## AlN(10-10), with one NH2 on each top Al and one H on each top N, band of the rock of NH2 bonded to Al (6 modes per cell) at the reacting site before the step N-H* + MoO2Cl2 → N-MoO2Cl* + HCl, 0.9 nm² cell
r2SCAN+rVV10 results
share of the assigned vibration in the band: 68 %

## clean Ta(110), band of the bend of CH bonded to two C and two Ta (mixed with the C-C stretch of CH bonded to two C and two Ta; the 7th highest in wavenumber of 9 such; one mode per cell) at the reacting site after the step RuCp2 → Ru(C5H5)* + C5H5*, 1.2 nm² supercell
r2SCAN+rVV10 results
remark: the product may have lower forms
share of the assigned vibration in the band: 48 %

## α-cristobalite SiO2(101) slab bearing 4.9 single silanols (≡Si-OH) per square nanometer of surface, band of the bend of SiH bonded to two N and O (the lower in wavenumber of 2 such; one mode per cell) at the reacting site after the step O-SiMe3* + SiH(NMe2)3 → O-SiH(NMe2)2* + SiMe3(NMe2) (earlier: SiMe3(NMe2) binds at O-H and loses NMe2 as HNMe2), 1.6 nm² supercell
r2SCAN+rVV10 results
remark: the product may have lower forms
share of the assigned vibration in the band: 68 %

## hydroxylated α-Al2O3(0001) with a bridging OH density of 15.3 nm⁻², band of the wag of CH2 bonded to C and Si (mixed with the rock of CH3 bonded to C; twist of CH2 bonded to C and Si; 2 modes per cell) at the reacting site after the step O-H* + Si(nPr)Cl3 → O-Si(nPr)Cl2* + HCl, 1.4 nm² supercell
r2SCAN+rVV10 results
remark: the product may have lower forms
share of the assigned vibration in the band: 41 %

## OH/H-terminated Ge(100)-(2×1) (one of each per dimer, all OH on the same side of the dimer row), band of the Ge-O stretch of OH bonded to Ge and Hf (one mode per cell) at the reacting site after the step O-H* + HfCl4 → O-HfCl3* + HCl, 1.3 nm² supercell
r2SCAN+rVV10 results
remark: the product may have lower forms
share of the assigned vibration in the band: 76 %

## clean Ir(111), band of the bend of CH bonded to two C and Ir (mixed with the bend of CH bonded to two C and Pt; C-C stretch of CH bonded to two C and Pt; the highest in wavenumber of 6 such; one mode per cell) at the reacting site after the step Pt(MeCp)Me3 → Pt(MeCp)Me2* + Me*, 1.0 nm² supercell
r2SCAN+rVV10 results
remark: other bonds also changed, which the equation doesn't show; the product may have lower forms
share of the assigned vibration in the band: 30 %

## (0001)-oriented β-Si3N4 with 6.0 OH and 6.0 NH surface species per nm², band of the bend of OH bonded to Si (mixed with the antisymmetric Si-N stretch of NH bonded to two Si; Si-O stretch of OH bonded to Si; the higher in wavenumber of 2 such; one mode per cell) at the reacting site after the step O-H* + HfCl4 → O-HfCl3* + HCl, 1.5 nm² supercell
r2SCAN+rVV10 results
remark: the product may have lower forms
share of the assigned vibration in the band: 33 %

## a-InGaZnO4 surface at a coverage of 6.9 OH/nm², band of the rock of CH3 bonded to Al (the lower in wavenumber of 2 such; 2 modes per cell) at the reacting site before the step O-H* + O-AlMe2* → (O)2AlMe* + CH4 (earlier: AlMe3 monomer binds at O-H and loses Me as CH4), 1.2 nm² supercell
r2SCAN+rVV10 results
remark: one small patch, and a learned potential made the glass; noisy force constants
share of the assigned vibration in the band: 63 %

## hydroxylated (-111) face of monoclinic-phase ZrO2 with bridge-bonded OH at an areal density of 4.5 nm⁻², band of the rock of CH3 bonded to Si (the higher in wavenumber of 2 such; 3 modes per cell) at the reacting site after the step O-H* + SiMe3(NMe2) → O-SiMe3* + HNMe2, 1.3 nm² supercell
r2SCAN+rVV10 results
remark: the product may have lower forms
share of the assigned vibration in the band: 71 %

## hydroxylated (001) face of monoclinic-phase HfO2 with bridge-bonded OH at an areal density of 7.6 nm⁻², band of the antisymmetric Hf-O stretch of OH bonded to two Hf (4 modes per cell) at the reacting site after the step O-H* + MoO2Cl2 → O-MoO2Cl* + HCl, 1.1 nm² supercell
r2SCAN+rVV10 results
remark: the product may have lower forms; less sure, as it couples to atoms that were held
share of the assigned vibration in the band: 45 %

## clean Mo(110), band of the skeletal bend at Si bonded to three F and Mo (mixed with the Mo-F stretch of F bonded to Mo and Si; the higher in wavenumber of 2 such; one mode per cell) at the reacting site before the step F* + SiF3* → SiF4 (earlier: SiF4 dissociates at its bond to F), 1.1 nm² supercell
r2SCAN+rVV10 results
share of the assigned vibration in the band: 44 %

## Si0.5Ge0.5(100)-(2×1) with the single dangling bond of every dimer atom passivated by H, band of the rock of CH3 bonded to N (mixed with the rock of CH3 bonded to C; the higher in wavenumber of 2 such; 3 modes per cell) at the reacting site after the step Si-H* + Hf(NEtMe)4 → Si-Hf(NEtMe)3* + HNEtMe, 1.2 nm² supercell
r2SCAN+rVV10 results
remark: one random arrangement of the alloy; the product may have lower forms
share of the assigned vibration in the band: 30 %

## clean Co(0001), band of the skeletal bend at CH bonded to two C and Co (the higher in wavenumber of 2 such; 2 modes per cell) at the reacting site after the step aniline → NHPh* + H* (aniline dissociates at a bond to H), 0.8 nm² supercell
r2SCAN+rVV10 results
remark: the product may have lower forms
share of the assigned vibration in the band: 34 %

## clean Al(111), band of the antisymmetric Mo-F stretch of F bonded to Al and Mo (mixed with the motion of the slab's own bonds; 2 modes per cell) at the reacting site after the step MoF6 → MoF5* + F*, 1.1 nm² supercell
r2SCAN+rVV10 results
remark: the product may have lower forms; less sure, as it couples to atoms that were held
share of the assigned vibration in the band: 55 %

## bare (110) facet of InP, band of the antisymmetric deformation of CH3 bonded to Si (mixed with the antisymmetric deformation of CH3 bonded to N; 7 modes per cell) at the reacting site after the step SiMe3(NMe2) → SiMe3* + NMe2*, 1.5 nm² supercell
r2SCAN+rVV10 results
remark: the product may have lower forms
share of the assigned vibration in the band: 80 %

## adsorbate-free Si(001)-(2x1), band of the wag of SiH2 bonded to C and Si (mixed with the rock of CH3 bonded to Si; Si-C stretch of CH3 bonded to Si; one mode per cell) at the reacting site after the step SiH3CH3(g) → SiH2CH3* + H* (at the two atoms of one dimer (bare Si and bare Si)), 2.4 nm² supercell
r2SCAN+rVV10 results
remark: the product may have lower forms
share of the assigned vibration in the band: 41 %

## clean Ru(0001), band of the wag of CH2 bonded to N and Ru (mixed with the rock of CH3 bonded to N; one mode per cell) at the reacting site after the step NMe2* → MeN=CH2* + H* (earlier: NMe2 is adsorbed alone), 1.0 nm² supercell
r2SCAN+rVV10 results
remark: the product may have lower forms
share of the assigned vibration in the band: 66 %